Simulation summary

Task: estimate the PBEsol result for the neutral Zn vacancy (site 2 of 3) in rhombohedral Zn5MgO6 (No. 146) (24 atoms/cell).
Answer: mean outward shift of the defect site's first shell of neighbours 0.255 Å and largest shift of a host atom 0.273 Å

Q: What does HSE06@PBE give for the (11-20) surface of Ga2AlPAs2 (P3m1) (5.9 Å film)?
A: The calculated smallest direct gap is 1.168 eV.